{"formula": "Ir2AgPt3Ni2Al8", "sg": "Amm2", "xc": "r2SCAN+rVV10", "remark": "doubtful: it includes the strain energy of another functional's geometry", "formation energy [eV per atom]": -0.78}
{"formula": "SrCrFeP2", "sg": "I-4m2", "xc": "r2SCAN", "net magnetization [μB per atom]": 0.69}
{"formula": "Ag3NbSe2Te2", "sg": "Fmm2", "xc": "TM", "theoretical energy band gap [eV]": 0.42}
{"formula": "HfPdPb", "sg": "F-43m", "xc": "PBEsol", "remark": "without LO-TO splitting", "top zone-centre optical mode [cm^-1]": 178}
{"formula": "Nb4Mo8IrRh3", "sg": "Cm", "xc": "HSE06", "atomic volume [Å^3/atom]": 15.6}
{"formula": "Li2GeI4", "sg": "I4/mmm", "xc": "rev-vdW-DF2", "electron effective mass [m_0]": 0.15}
{"formula": "Ba3SiO", "sg": "Pm-3m", "xc": "PBEsol", "atomic volume [Å^3/atom]": 30.1}
{"formula": "SnPbSi4CGe5", "sg": "R3", "case": "biaxial ε_∥ = +0.8%, (0001) plane", "xc": "r2SCAN", "out-of-plane strain ε_⊥ for the (0001) orientation [%]": -0.288}